Calculated properties

1. orthorhombic BaLu2S4 (space group Cmcm, #63): r2SCAN+rVV10 volumetric mass density 6.00 g cm⁻³, signed distance to the hull of all other phases (positive above) 34 meV/atom, cohesive energy 5.81 eV/atom [experiment: BaLu2S4 (CaFe2O4 type, Pnma): density 5.99 g/cm³ (X-ray density)]